Calculations on SnSiGeO6 (P1) with rigid-ion Morse (force field) yield a cell volume per atom of 16 Å³ per atom.
With r2SCAN+SOC, we obtain for VWMoSi6(100) surface (No. 42) (slab thickness = 9.1 Å) an E_vac − E_F of 4.2 eV.
With PBEsol, we obtain for Pb substituting for Al in AlVC2 (R3m) (1 in 7) a cell length a of 3.278 angstrom, a length of lattice vector c of 15.49 angstrom, a doped-site bond distance d_avg, averaged over the 4 nearest neighbours of 2.224 angstrom and a relative variation of the volume per atom of 2.997 %.
Calculations on the (100) surface of PtNiGeSi (Pmn21) (7.1 Å film) with PBE yield an E_vac − E_F of 4.7 eV.
Calculations on a freestanding sheet of aluminum trichloride (No. 12) (1L nanosheet) with PBE+D3(BJ) yield a conduction band minimum below the vacuum level of 2.4 eV.
With PBE, we obtain for sodium lithium carbonate (No. 12) a density ρ of 2.173 g/cm^3, an avg. NN distance r_NN of 1.594 angstrom, a cell length a of 8.569 angstrom, a unit-cell edge length b of 5.485 angstrom, a length of lattice vector c of 6.121 angstrom and an angle between the a and c axes of the conventional cell of 107.1 deg.
With LDA, we obtain for Cd2HgSTe2(010) surface (No. 44) (slab thickness = 6.7 Å) an ionization potential of 5.2 eV.
Calculations on MgCd2Zn3O6(10-10) surface (No. 157) (slab thickness = 5.1 Å) with MACE-MPA-0 (machine-learned potential) yield a surface energy per unit area of 0.8 J/m^2.